formula & space group & method & heat of formation [eV/atom] \\
\hline
Sr$_{2}$TiO$_{3}$F$_{2}$ & #129 & r2SCAN & -3.67 \\
W$_{2}$NCl$_{8}$ & #2 & r2SCAN+U+rVV10 & -0.88 \\